Simulation summary

r2SCAN meta-GGA run on NbMoCN (P3m1, no. 156) finished: elastic-constant Debye temperature T_D = 731.4 K
DFT (PBEsol) run on α-gallium nitride, -1% uniaxial strain along [0001] finished: elastic-constant Debye temperature T_D = 614.9 K; vs experiment: unstrained GaN (P63mc): Debye temperature = 600 K (298 K)